Computed values

compound; space group; system; method; mean outward relaxation of the nearest neighbours around the defect [Å]; largest displacement of a host atom [Å]
Sc5In2N7; C2/m, #12; neutral missing Sc atom (site 1 of 3), 28-atom cell; DFT (PBEsol); 0.143; 0.149
α-tungsten(VI) oxide; P4/nmm, #129; neutral missing O atom (next to 2 W), 32-atom cell; DFT (PBEsol); 0.159; 0.171
TaWS2Se2; P-6m2, #187; neutral Ta-on-W antisite, 24-atom cell; PBE+D3(BJ); 0.027; 0.029
InGaAs2; R3m, #160; neutral As-on-In antisite (site 2 of 2), 32-atom cell; DFT (PBE); -0.027; 0.052
Hf4Ni4PbSi3; P-43m, #215; neutral Pb-on-Ni antisite, 24-atom cell; DFT (PBEsol); 0.278; 0.560
NaAu2; I41/amd; neutral Au vacancy, under -0.5% of biaxial strain in the (001) plane, 24-atom cell; DFT (PBE); -0.018; 0.109
trititanium aluminide; P63/mmc, #194; neutral missing Ti atom, 24-atom cell; DFT (PBEsol); -0.020; 0.114
GaSc5N6; P-6m2, #187; neutral missing N atom (site 4 of 4), 36-atom cell; r2SCAN meta-GGA; 0.062; 0.122